Relaxed structures from a DFT study of Ba on Al's site in GaAl3P4 (P-43m)

They can include metastable forms and reference structures, such as a clean host or a free molecule. Learned potentials proposed many of the starting structures, and made any amorphous part.

A periodic cell (Al17BaGa6P24, charge -1), relaxed in r2SCAN with forces of up to 0.16 eV/Å left:
48
Lattice="-5.4726 -5.4726 5.4726 -5.4726 5.4726 5.4726 -5.4726 0 -10.9453" pbc="T T T"
P -9.605 -1.448 -6.8
P -7.019 1.101 -6.682
Al -8.186 -2.837 -5.484
Al -8.262 2.632 -5.477
Ga -5.505 -0.117 -5.437
P -9.442 -4.345 -4.263
P -9.622 1.312 -4.079
P -4.108 1.307 -4.129
P -6.88 -1.447 -4.045
Al -5.501 -2.73 -2.661
Ba -10.971 -2.352 -2.709
Al -2.748 -0.038 -2.749
Al -8.12 0.067 -2.704
Al -10.959 2.701 -2.744
P -12.297 1.31 -1.412
P -6.753 1.431 -1.377
P -9.583 4.05 -1.379
P -4.112 -1.373 -1.349
P -9.142 -0.995 -0.945
Ga -5.478 -0.015 0.013
Al -8.213 2.707 -0.015
Al -8.137 -2.768 0.089
Ga -10.925 0.056 0.084
P -12.31 -1.445 1.301
P -6.851 4.101 1.326
P -6.808 -1.37 1.446
P -4.089 1.332 1.36
P -9.599 1.447 1.442
Al -5.465 2.744 2.644
Al -10.923 -2.739 2.657
Al -13.662 -0.096 2.699
Al -2.783 -0.101 2.749
Al -8.219 0.017 2.726
Al -5.515 -2.745 2.793
P -9.627 -1.37 4.007
P -6.84 1.446 4.009
P -4.086 4.031 4.029
P -6.861 -4.165 4.103
P -12.352 1.332 4.093
Al -8.3 -2.77 5.365
Ga -10.96 -0.016 5.434
Ga -5.512 0.052 5.364
Ga -5.461 5.369 5.42
Al -8.223 2.707 5.466
P -7.275 -1.013 6.406
P -9.681 1.426 6.826
P -6.854 4.051 6.83
Al -8.315 0.062 8.15

A periodic cell (Al17BaGa6P24, charge +1, atomic moments summing to 1 μB), relaxed in r2SCAN with forces of up to 0.15 eV/Å left:
48
Lattice="-5.4726 -5.4726 5.4726 -5.4726 5.4726 5.4726 -5.4726 0 -10.9453" pbc="T T T"
P -7.178 0.937 -6.485
Al -8.216 -2.811 -5.435
Ga -5.41 -0.136 -5.404
Al -8.313 2.674 -5.375
P -9.554 -4.174 -4.116
P -6.825 -1.459 -4.052
P -4.084 1.338 -4.118
P -12.284 4.07 -4.115
P -9.645 1.312 -4.024
Al -2.719 -0.037 -2.755
Al -8.077 0.06 -2.765
Al -5.456 -2.745 -2.655
Al -10.976 2.725 -2.693
Ba -11.291 -2.373 -2.363
P -14.997 -1.409 -1.399
P -4.078 -1.367 -1.358
P -12.312 1.322 -1.365
P -6.748 1.414 -1.37
P -9.546 4.063 -1.384
P -9.135 -1.016 -0.991
Ga -16.367 -0.027 -0.001
Ga -5.431 -0.003 -0.004
Al -8.167 2.734 -0.016
Al -8.089 -2.803 0.079
Ga -10.912 0.098 0.109
P -12.295 -1.409 1.318
P -6.812 4.102 1.344
P -6.784 -1.344 1.403
P -9.537 1.445 1.425
P -4.064 1.353 1.371
Al -10.91 -2.731 2.682
Al -2.788 -0.129 2.701
Al -13.677 -0.028 2.695
Al -8.175 0.021 2.721
Al -5.436 2.755 2.683
Al -5.511 -2.76 2.757
P -9.581 -1.352 4.023
P -6.813 1.428 4.039
P -6.833 -4.164 4.091
P -4.126 -1.463 4.116
P -12.307 1.324 4.092
Al -8.272 -2.804 5.352
Ga -10.934 -0.024 5.441
Ga -5.428 0.049 5.359
Al -8.18 2.738 5.457
P -7.214 -1.017 6.417
P -9.638 1.431 6.79
Al -8.322 0.108 8.179

A periodic cell (Al17BaGa6P24, charge +3, atomic moments summing to 0.9 μB), relaxed in r2SCAN with forces of up to 0.17 eV/Å left:
48
Lattice="-5.4726 -5.4726 5.4726 -5.4726 5.4726 5.4726 -5.4726 0 -10.9453" pbc="T T T"
P -9.55 4.058 -6.84
P -7.177 0.954 -6.566
Al -8.291 -2.847 -5.491
Ga -5.443 -0.185 -5.467
Al -8.325 2.656 -5.372
P -9.641 -4.119 -4.099
P -6.919 -1.452 -4.105
P -4.15 1.23 -4.099
P -9.617 1.226 -3.978
Al -2.734 -0.096 -2.754
Al -5.509 -2.67 -2.674
Al -7.98 0.065 -2.67
Al -10.979 2.708 -2.733
Ba -11.064 -2.158 -2.164
P -12.271 1.302 -1.359
P -6.714 1.532 -1.412
P -9.557 4.059 -1.437
P -4.111 -1.362 -1.346
P -8.747 -1.032 -0.576
Ga -5.386 0.132 -0.101
Al -8.121 -3.186 0.006
Ga -16.388 -0.012 -0.004
Al -8.16 2.792 -0.041
Ga -10.871 0.181 0.235
P -7.118 -1.105 1.02
P -12.277 -1.406 1.273
P -6.795 4.105 1.337
P -4.081 1.373 1.373
P -9.536 1.58 1.458
Al -5.592 -2.829 2.648
Al -10.872 -2.68 2.633
Al -2.815 -0.151 2.635
Al -13.718 -0.038 2.615
Al -5.444 2.76 2.699
Al -8.234 0.132 2.754
P -6.873 -4.17 4.049
P -4.213 -1.468 4.012
P -9.523 -1.359 4.003
P -12.243 1.217 3.989
P -6.793 1.41 4.072
Al -8.27 -2.83 5.351
Ga -10.897 -0.083 5.411
Ga -5.429 0.004 5.386
Al -8.197 2.732 5.441
P -7.205 -1.076 6.474
P -9.64 1.399 6.753
P -6.825 4.055 6.801
Al -8.334 0.091 8.224

A periodic cell (Al17BaGa6P24, atomic moments summing to 0.5 μB), relaxed in r2SCAN with forces of up to 0.22 eV/Å left:
48
Lattice="-5.4726 -5.4726 5.4726 -5.4726 5.4726 5.4726 -5.4726 0 -10.9453" pbc="T T T"
Al -8.219 -0.081 -8.191
P -9.579 -1.449 -6.814
P -6.929 1.193 -6.765
Al -8.201 -2.86 -5.471
Ga -5.505 -0.094 -5.474
Al -8.245 2.608 -5.489
P -9.522 -4.266 -4.19
P -6.866 -1.448 -4.078
P -9.617 1.278 -4.077
P -4.117 1.293 -4.114
Al -5.5 -2.734 -2.671
Ba -10.959 -2.066 -2.721
Al -2.746 -0.053 -2.748
Al -8.079 0.056 -2.722
Al -10.957 2.689 -2.745
P -4.115 -1.38 -1.352
P -12.299 1.28 -1.413
P -6.759 1.416 -1.359
P -9.586 4.038 -1.381
P -9.099 -1.008 -0.894
Ga -5.47 -0.026 0.019
Al -8.213 2.714 -0.013
Al -8.116 -2.837 0.114
Ga -10.949 0.046 0.119
P -12.338 -1.446 1.319
P -6.846 4.094 1.329
P -6.808 -1.374 1.441
P -4.094 1.319 1.372
P -9.589 1.432 1.432
Al -10.934 -2.746 2.662
Al -13.7 -0.076 2.699
Al -8.218 0.005 2.725
Al -5.465 2.74 2.655
Al -5.506 -2.75 2.788
P -9.628 -1.376 4.005
P -6.849 1.429 4.02
P -6.853 -4.177 4.094
P -12.347 1.32 4.082
P -4.098 4.027 4.062
Al -8.325 -2.835 5.34
Ga -5.494 0.038 5.336
Ga -10.965 -0.027 5.426
Al -8.223 2.713 5.465
Ga -5.463 5.385 5.455
P -7.33 -1.02 6.358
P -9.678 1.416 6.808
P -6.853 4.04 6.836
Al -8.359 0.057 8.172

A periodic cell (Al17BaGa6P24, charge +2, atomic moments summing to 0.5 μB), relaxed in r2SCAN:
48
Lattice="-5.4726 -5.4726 5.4726 -5.4726 5.4726 5.4726 -5.4726 0 -10.9453" pbc="T T T"
P -6.955 1.194 -6.798
P -9.559 4.031 -6.837
Al -8.258 -2.864 -5.496
Ga -5.562 -0.121 -5.512
Al -8.232 2.586 -5.468
Ga -10.93 5.4 -5.476
P -9.601 -4.186 -4.162
P -6.922 -1.45 -4.091
P -4.182 1.206 -4.082
P -9.582 1.247 -4.004
Al -5.545 -2.681 -2.662
Al -2.764 -0.099 -2.74
Al -7.963 0.09 -2.669
Al -10.957 2.698 -2.746
Ba -10.822 -2.014 -2.427
P -12.25 1.284 -1.373
P -6.721 1.543 -1.38
P -9.595 4.06 -1.402
P -4.134 -1.38 -1.329
P -8.745 -1.017 -0.55
Ga -5.402 0.122 -0.078
Al -8.16 -3.177 0.046
Al -8.201 2.79 -0.019
Ga -10.891 0.135 0.244
P -7.138 -1.116 1.04
P -12.304 -1.423 1.289
P -4.088 1.345 1.389
P -6.82 4.092 1.359
P -9.57 1.561 1.477
Al -10.885 -2.687 2.635
Al -13.735 -0.072 2.639
Al -5.541 -2.858 2.737
Al -2.751 -0.086 2.72
Al -5.446 2.747 2.697
Al -8.254 0.123 2.768
P -4.18 -1.45 4.033
P -9.548 -1.366 4.023
P -12.282 1.219 4.02
P -6.888 -4.19 4.074
P -6.813 1.414 4.075
Al -8.293 -2.845 5.368
Ga -10.935 -0.087 5.429
Ga -5.428 0.023 5.383
Al -8.215 2.726 5.466
P -7.255 -1.046 6.436
P -9.657 1.382 6.777
P -6.851 4.042 6.827
Al -8.343 0.065 8.245

A periodic cell (Al17BaGa6P24, charge +1), relaxed in r2SCAN with forces of up to 0.16 eV/Å left:
48
Lattice="-5.4726 -5.4726 5.4726 -5.4726 5.4726 5.4726 -5.4726 0 -10.9453" pbc="T T T"
P -7.166 0.864 -6.366
Al -8.198 -2.803 -5.42
Ga -5.328 -0.159 -5.337
Al -8.282 2.712 -5.328
P -9.514 -4.188 -4.114
P -12.262 4.088 -4.117
P -6.837 -1.442 -4.03
P -9.614 1.329 -4.017
Al -5.471 2.7 -2.786
Ba -11.797 -2.724 -2.746
Al -8.172 -0.033 -2.672
Al -2.693 -0.023 -2.748
Al -10.964 2.734 -2.69
P -14.963 -1.41 -1.42
P -4.067 -1.369 -1.386
P -12.304 1.352 -1.359
P -6.784 1.369 -1.364
P -9.526 4.063 -1.378
P -9.51 -1.346 -1.325
Al -8.186 -2.721 -0.019
Ga -16.316 -0.019 -0.006
Ga -10.864 -0.004 -0.005
Ga -5.423 -0.011 -0.019
Al -8.161 2.718 -0.008
P -12.273 -1.393 1.341
P -6.823 -1.339 1.349
P -6.798 4.112 1.333
P -9.518 -4.114 1.377
P -9.557 1.402 1.365
P -4.015 1.369 1.37
Al -5.541 -2.729 2.716
Al -2.793 -0.173 2.728
Al -13.644 -0.025 2.716
Al -8.182 0.034 2.682
Al -5.419 2.772 2.663
Al -10.918 2.695 2.78
P -9.608 -1.329 3.996
P -6.806 1.443 4.009
P -6.805 -4.14 4.102
P -4.138 -1.467 4.126
P -12.31 1.351 4.103
Al -8.29 -2.754 5.29
Ga -5.38 0.11 5.346
Ga -10.94 0.01 5.435
Al -8.166 2.762 5.44
P -7.239 -0.885 6.336
P -9.628 1.462 6.783
Al -8.309 0.174 8.195

A periodic cell (Al17BaGa6P24, atomic moments summing to 0.5 μB), relaxed in r2SCAN with forces of up to 0.22 eV/Å left:
48
Lattice="-5.4726 -5.4726 5.4726 -5.4726 5.4726 5.4726 -5.4726 0 -10.9453" pbc="T T T"
P -7.199 0.872 -6.387
Al -8.186 -2.792 -5.435
Ga -5.381 -0.144 -5.356
Al -8.289 2.686 -5.365
P -9.476 -4.222 -4.154
P -12.274 4.089 -4.112
P -6.818 -1.458 -4.02
P -9.626 1.339 -4.019
Al -5.474 2.71 -2.801
Ba -11.63 -2.688 -2.737
Al -8.154 -0.011 -2.699
Al -2.707 -0.03 -2.745
Al -10.966 2.731 -2.692
P -14.975 -1.41 -1.429
P -4.078 -1.379 -1.377
P -12.305 1.348 -1.365
P -6.778 1.377 -1.37
P -9.536 4.07 -1.373
P -9.435 -1.292 -1.273
Al -8.169 -2.73 0.008
Ga -16.33 -0.031 -0.019
Ga -10.873 0.004 0.007
Ga -5.423 -0.005 -0.01
Al -8.167 2.72 -0.012
P -12.288 -1.409 1.32
P -6.805 4.117 1.327
P -9.53 -4.127 1.372
P -6.823 -1.334 1.366
P -9.555 1.402 1.374
P -4.021 1.368 1.366
Al -5.548 -2.73 2.733
Al -2.795 -0.154 2.745
Al -13.638 -0.043 2.711
Al -8.183 0.035 2.705
Al -5.426 2.772 2.653
Al -10.927 2.685 2.791
P -9.619 -1.348 3.988
P -6.799 1.459 4.005
P -6.826 -4.144 4.103
P -4.151 -1.47 4.124
P -12.313 1.338 4.111
Al -8.285 -2.735 5.313
Ga -10.929 0.004 5.437
Ga -5.406 0.102 5.354
Al -8.171 2.748 5.451
P -7.267 -0.879 6.329
P -9.646 1.464 6.801
Al -8.301 0.151 8.177

A periodic cell (Al17BaGa6P24, charge -1), relaxed in r2SCAN:
48
Lattice="-5.4726 -5.4726 5.4726 -5.4726 5.4726 5.4726 -5.4726 0 -10.9453" pbc="T T T"
P -9.615 -1.441 -6.799
P -7.082 1.061 -6.603
Al -8.167 -2.803 -5.491
Ga -5.49 -0.103 -5.411
Al -8.264 2.664 -5.448
P -9.378 -4.369 -4.311
P -9.621 1.345 -4.061
P -4.09 1.332 -4.12
P -6.865 -1.437 -4.029
Al -5.49 -2.73 -2.656
Ba -10.971 -2.538 -2.688
Al -2.739 -0.025 -2.742
Al -8.128 0.077 -2.706
Al -10.952 2.728 -2.734
P -12.282 1.342 -1.407
P -6.757 1.44 -1.37
P -9.574 4.08 -1.373
P -4.106 -1.363 -1.347
P -9.197 -1.023 -1.003
Ga -5.468 0.001 0.011
Al -8.204 2.732 -0.008
Al -8.131 -2.731 0.085
Ga -10.919 0.07 0.076
P -12.282 -1.436 1.316
P -6.838 4.11 1.342
P -6.8 -1.348 1.447
P -4.08 1.348 1.363
P -9.585 1.456 1.439
Al -10.907 -2.732 2.676
Al -13.636 -0.084 2.704
Al -8.208 0.037 2.734
Al -5.455 2.747 2.658
Al -5.512 -2.741 2.791
Al -2.792 -0.095 2.757
P -9.613 -1.347 4.023
P -6.832 1.454 4.03
P -4.076 4.042 4.032
P -6.862 -4.143 4.11
P -12.34 1.346 4.108
Al -8.283 -2.733 5.385
Ga -5.495 0.064 5.392
Ga -5.453 5.384 5.411
Ga -10.95 -0.002 5.454
Al -8.212 2.731 5.475
P -7.195 -1.045 6.483
P -9.657 1.434 6.835
P -6.843 4.081 6.838
Al -8.286 0.071 8.166

A periodic cell (Al17BaGa6P24, charge +1), relaxed in r2SCAN with forces of up to 0.14 eV/Å left:
48
Lattice="-5.4726 -5.4726 5.4726 -5.4726 5.4726 5.4726 -5.4726 0 -10.9453" pbc="T T T"
P -7.047 1.132 -6.766
Al -8.279 -2.852 -5.52
Ga -5.584 -0.128 -5.512
Al -8.28 2.602 -5.474
P -9.593 -4.224 -4.207
P -6.942 -1.451 -4.083
P -4.183 1.231 -4.114
P -9.604 1.255 -4.013
Al -2.772 -0.085 -2.757
Al -10.97 2.699 -2.753
Al -5.55 -2.673 -2.666
Al -7.992 0.106 -2.674
Ba -10.721 -2.217 -2.266
P -12.27 1.297 -1.385
P -6.724 1.557 -1.403
P -9.604 4.071 -1.415
P -4.14 -1.368 -1.339
P -8.698 -0.976 -0.515
Ga -5.392 0.15 -0.088
Al -8.202 2.804 -0.032
Al -8.106 -3.132 0.076
Ga -10.896 0.166 0.222
P -7.102 -1.078 1.071
P -12.296 -1.424 1.26
P -6.824 4.106 1.341
P -4.084 1.378 1.36
P -9.568 1.576 1.472
Al -10.878 -2.665 2.623
Al -13.73 -0.078 2.614
Al -5.531 -2.873 2.735
Al -2.806 -0.1 2.692
Al -5.459 2.748 2.69
Al -8.249 0.149 2.789
P -9.541 -1.364 4.006
P -4.217 -1.441 4.034
P -12.289 1.227 4.014
P -6.922 -4.171 4.063
P -6.803 1.431 4.082
P -4.104 4.049 4.083
Al -8.246 -2.75 5.4
Ga -10.914 -0.08 5.419
Ga -5.519 -0.015 5.434
Ga -5.49 5.398 5.43
Al -8.223 2.722 5.458
P -7.076 -1.223 6.624
P -9.645 1.373 6.782
P -6.868 4.048 6.819
Al -8.279 0.001 8.17

A periodic cell (Al17BaGa6P24, charge +1, atomic moments summing to 1 μB), relaxed in r2SCAN:
48
Lattice="-5.4726 -5.4726 5.4726 -5.4726 5.4726 5.4726 -5.4726 0 -10.9453" pbc="T T T"
Al -8.209 -0.081 -8.18
P -9.585 -1.447 -6.814
P -6.921 1.185 -6.747
Al -8.201 -2.851 -5.467
Ga -5.489 -0.092 -5.461
Al -8.218 2.619 -5.476
Ga -10.92 5.393 -5.481
P -9.503 -4.267 -4.183
P -6.865 -1.445 -4.078
P -9.61 1.304 -4.068
P -4.109 1.299 -4.102
P -12.31 4.056 -4.101
Al -5.495 -2.726 -2.673
Ba -10.964 -2.142 -2.733
Al -2.736 -0.048 -2.736
Al -8.057 0.086 -2.749
Al -10.946 2.713 -2.734
P -4.109 -1.377 -1.353
P -12.288 1.299 -1.41
P -9.572 4.054 -1.374
P -6.755 1.422 -1.337
P -9.077 -0.966 -0.874
Ga -5.45 -0.019 0.016
Al -8.207 2.732 0
Al -8.108 -2.86 0.11
Ga -10.971 0.073 0.136
P -12.309 -1.445 1.342
P -6.839 4.094 1.35
P -6.819 -1.358 1.416
P -4.09 1.317 1.393
P -9.575 1.434 1.44
Al -10.908 -2.748 2.689
Al -13.682 -0.072 2.708
Al -8.208 0.018 2.736
Al -5.451 2.748 2.671
Al -5.513 -2.748 2.785
P -6.845 1.441 4.034
P -6.839 -4.172 4.105
P -9.599 -1.356 4.057
P -12.328 1.32 4.082
P -4.081 4.025 4.08
Ga -5.448 0.073 5.33
Al -8.314 -2.861 5.364
Ga -10.97 -0.018 5.456
Al -8.213 2.739 5.474
P -7.352 -0.954 6.334
P -9.667 1.428 6.809
Al -8.372 0.088 8.217

A periodic cell (Al35BaGa12P48, charge +1), relaxed in r2SCAN:
96
Lattice="5.4726 10.9453 5.4726 5.4726 5.4726 -10.9453 -5.4726 10.9453 -5.4726" pbc="T T T"
P 4.078 12.304 -12.295
P 1.36 15.049 -12.321
P 1.871 21 -11.948
Al 2.769 8.223 -10.923
Ga 0.01 10.932 -10.928
Ga 5.438 10.916 -10.935
Al 2.721 13.67 -10.939
Ga -0.024 16.248 -10.837
Al 2.908 19.163 -10.84
P 4.087 9.592 -9.595
P 1.356 12.323 -9.564
P 4.101 15.046 -9.594
P 1.347 17.804 -9.629
P 6.839 17.767 -9.565
P 6.861 23.272 -9.555
P -1.419 14.96 -9.474
P 4.193 20.563 -9.488
Al 2.74 10.923 -8.265
Al 0.014 13.632 -8.16
Al 5.474 13.685 -8.216
Al 2.735 16.412 -8.24
Al -0.004 19.146 -8.206
Al 5.518 19.128 -8.158
Al 2.748 21.894 -8.162
Al 8.2 21.873 -8.189
Al 5.461 24.613 -8.201
Ba 5.466 8.176 -7.332
P 1.366 9.562 -6.854
P 4.099 12.308 -6.863
P 1.377 15.057 -6.859
P 4.087 17.775 -6.858
P -1.367 12.289 -6.835
P 6.838 15.038 -6.844
P 9.572 17.777 -6.834
P 1.363 20.511 -6.842
P 6.847 20.508 -6.814
P 4.108 23.263 -6.811
P 3.581 6.33 -6.446
Al -2.726 8.207 -5.467
Ga -0.003 10.93 -5.467
Ga -5.434 10.963 -5.479
Al -2.753 13.636 -5.466
Al 2.736 13.681 -5.485
Al 8.226 13.696 -5.48
Ga 0.01 16.412 -5.484
Ga 5.46 16.406 -5.487
Al 2.739 19.141 -5.475
Al 2.554 8.184 -5.36
Ga 5.489 11.097 -5.388
Al 2.711 24.584 -5.442
P 4.126 9.544 -4.167
P -1.349 9.554 -4.095
P -4.075 12.282 -4.135
P 1.375 12.311 -4.118
P -1.354 15.03 -4.132
P 4.091 15.046 -4.11
P 9.596 15.044 -4.117
P 1.375 17.775 -4.114
P 6.821 17.785 -4.121
P 4.104 20.507 -4.108
P 1.275 6.787 -3.999
P 6.876 12.392 -4.012
Al -2.743 10.939 -2.795
Al 2.727 10.92 -2.768
Al 8.068 16.273 -2.831
Al -2.604 16.542 -2.848
Al 0.051 19.184 -2.76
Al 2.713 5.447 -2.681
Al -0.05 8.211 -2.677
Al 0.008 13.681 -2.741
Al 5.401 13.679 -2.7
Al 2.727 16.406 -2.735
Al 5.457 19.131 -2.734
Al 2.748 21.873 -2.735
P 4.103 6.841 -1.374
P 1.371 9.578 -1.377
P -1.377 12.313 -1.389
P 4.067 12.274 -1.369
P 1.366 15.04 -1.364
P -1.299 17.838 -1.361
P 4.092 17.773 -1.365
P 1.386 20.513 -1.368
P 1.353 4.08 -1.346
P 6.77 14.996 -1.312
Al 2.734 8.211 -0.006
Ga 0.002 10.945 -0.005
Ga 5.46 10.929 0.004
Al 2.717 13.658 0.007
Ga 0.045 16.437 0.011
Ga 5.413 16.399 0.034
P 1.353 6.853 1.345
P 4.099 9.565 1.37
P 6.822 12.28 1.387
P 4.073 15.016 1.388
Al 2.746 10.935 2.747
Al 5.465 13.664 2.75

A periodic cell (Al35BaGa12P48, charge +1), relaxed in r2SCAN with forces of up to 0.10 eV/Å left:
96
Lattice="5.4726 10.9453 5.4726 5.4726 5.4726 -10.9453 -5.4726 10.9453 -5.4726" pbc="T T T"
Al 0.006 13.716 -13.682
P 1.378 15.049 -12.307
P 2.269 20.923 -11.444
Ga 5.434 10.927 -10.982
Al 2.73 13.659 -10.956
Ga -0.012 10.954 -10.939
Ga -0.079 16.33 -10.949
Al 2.871 18.773 -10.826
P 3.847 20.85 -9.864
P 3.852 9.685 -9.829
P 1.343 12.346 -9.58
P 4.127 14.973 -9.561
P 6.87 12.187 -9.485
P -1.402 15.011 -9.532
P 1.331 17.658 -9.521
Al 2.69 10.934 -8.27
Al 0.01 8.206 -8.215
Al -2.702 10.974 -8.217
Al 5.508 13.62 -8.181
Al -0.012 13.671 -8.206
Al 2.737 16.304 -8.186
Al 5.464 19.027 -8.221
Al 0.02 19.126 -8.182
Al 2.67 22.031 -8.126
Ba 5.746 8.787 -7.787
P 6.715 20.54 -6.967
P 6.833 15.057 -6.857
P 4.046 17.771 -6.873
P 1.371 20.54 -6.852
P 1.391 9.557 -6.841
P 4.185 12.193 -6.83
P -1.329 12.312 -6.845
P 1.395 14.958 -6.808
P 4.122 23.307 -6.819
P 3.967 6.694 -6.749
Al 8.104 19.132 -5.586
Al 2.707 8.139 -5.457
Al -2.71 8.235 -5.501
Ga 0.015 10.924 -5.484
Ga -5.453 10.966 -5.492
Al -2.733 13.617 -5.472
Al 2.779 13.588 -5.457
Al 8.239 13.781 -5.456
Ga 0.034 16.369 -5.461
Ga 5.462 16.414 -5.482
Al 2.737 19.175 -5.48
Ga -0.003 5.504 -5.444
Ga 5.561 11.072 -5.203
P -4.05 12.241 -4.162
P 4.145 9.528 -4.108
P -1.328 9.551 -4.121
P 1.393 12.258 -4.08
P -1.356 15.005 -4.076
P 4.065 15.063 -4.13
P 9.599 15.097 -4.092
P 1.376 17.797 -4.127
P 6.817 17.781 -4.133
P 4.112 20.52 -4.111
P 1.357 6.835 -4.045
P 6.849 12.533 -3.972
Al -2.748 10.887 -2.81
Al 2.735 16.44 -2.751
Al 0.092 19.272 -2.804
Al 2.725 5.447 -2.712
Al -0.009 8.198 -2.734
Al 2.753 10.884 -2.716
Al 0.037 13.655 -2.728
Al 5.388 13.787 -2.655
Al 8.164 16.4 -2.737
Al -2.464 16.513 -2.648
P 1.372 4.076 -1.35
P 4.132 6.793 -1.353
P -1.374 6.858 -1.389
P -1.296 12.185 -1.413
P 4.071 12.314 -1.372
P 1.37 15.068 -1.374
P 4.107 17.791 -1.38
P -1.237 17.997 -1.375
P 1.415 20.568 -1.39
P 1.415 9.479 -1.347
P 6.798 15.074 -1.333
Ga 0.114 16.582 -0.077
Al 2.76 8.112 0.049
Ga 0.039 10.823 -0.007
Ga 5.462 10.967 -0.008
Al 2.733 13.702 -0.001
Al 8.178 13.697 0.009
P 4.09 9.589 1.333
P 1.346 12.294 1.313
P 6.836 12.314 1.367
P 4.103 15.048 1.371
P 1.413 17.843 1.388
Al 2.735 10.941 2.719
Al 5.47 13.676 2.739
Al 2.744 16.417 2.723
P 4.081 12.308 4.074

A periodic cell (Al35BaGa12P48, charge -1), relaxed in r2SCAN with forces of up to 0.11 eV/Å left:
96
Lattice="5.4726 10.9453 5.4726 5.4726 5.4726 -10.9453 -5.4726 10.9453 -5.4726" pbc="T T T"
Al 2.726 10.952 -13.677
Al -0.003 13.701 -13.685
P 4.066 12.352 -12.323
P 1.351 15.099 -12.33
P 4.069 17.814 -12.335
Al 2.729 8.238 -10.953
Ga 0.008 10.955 -10.956
Ga 5.435 10.979 -10.965
Al 2.717 13.712 -10.962
Ga 5.452 16.443 -10.957
Ga -0.062 16.352 -10.865
Al 2.799 19.224 -10.88
P 3.974 9.72 -9.706
P 1.368 12.348 -9.605
P 4.092 15.068 -9.588
P 1.352 17.813 -9.604
P 6.833 17.787 -9.575
P -1.384 14.983 -9.497
P 4.164 20.547 -9.515
Al 0.006 8.207 -8.212
Al -2.708 10.953 -8.221
Al 2.72 10.972 -8.245
Al 0.043 13.663 -8.213
Al 5.464 13.693 -8.217
Al 2.724 16.439 -8.23
Al 5.494 19.156 -8.188
Al 2.737 21.916 -8.205
Ba 5.635 7.979 -8.008
P 1.379 9.578 -6.854
P -1.294 12.308 -6.895
P 4.093 12.33 -6.851
P 1.375 15.064 -6.857
P 4.1 17.788 -6.856
P 1.366 20.534 -6.851
P 6.835 20.523 -6.852
P 6.838 15.053 -6.845
P 9.568 17.787 -6.847
P 4.103 23.283 -6.838
P 3.696 6.498 -6.496
P 7.145 9.933 -6.545
Al -2.673 13.67 -5.561
Al 2.721 2.737 -5.46
Al -2.721 8.209 -5.487
Ga 0.009 10.936 -5.484
Al 2.729 13.693 -5.485
Al 8.215 13.696 -5.467
Ga -0.008 16.413 -5.491
Ga 5.469 16.421 -5.472
Al 2.744 19.162 -5.492
Ga -0.009 5.478 -5.448
Al 2.642 8.197 -5.397
Ga 5.48 11.042 -5.41
P -3.773 11.996 -4.467
P -1.293 9.512 -4.12
P 4.095 9.587 -4.123
P 1.362 12.326 -4.111
P -1.39 15.061 -4.114
P 4.09 15.052 -4.109
P 9.578 15.073 -4.106
P 1.384 17.769 -4.148
P 6.844 17.785 -4.106
P 4.116 20.522 -4.121
P 1.314 6.829 -4.02
P 6.833 12.398 -4.032
Al -2.658 10.874 -2.799
Al 0.048 19.155 -2.796
Al -0.006 2.737 -2.732
Al 2.725 5.461 -2.722
Al -0.009 8.191 -2.697
Al 5.461 8.224 -2.747
Al 2.711 10.934 -2.747
Al -0.014 13.696 -2.749
Al 5.402 13.678 -2.693
Al 8.109 16.332 -2.717
Al 2.731 16.418 -2.744
Al -2.676 16.513 -2.727
P 1.353 4.108 -1.362
P 4.095 6.854 -1.378
P 1.351 9.589 -1.362
P 4.05 12.291 -1.361
P 1.356 15.06 -1.371
P 4.106 17.78 -1.379
P -1.303 17.872 -1.383
P 1.405 20.474 -1.45
P 6.753 14.99 -1.339
Ga 0.02 21.82 -0.096
Al 2.725 8.22 -0.005
Ga 5.464 10.95 -0.003
Al 2.716 13.687 0.005
Ga 0 16.447 0
P 1.361 6.858 1.36
P 4.103 9.576 1.359
P 6.835 12.309 1.374
P 4.085 15.048 1.377
P 1.377 17.81 1.37
Al 2.738 10.944 2.732
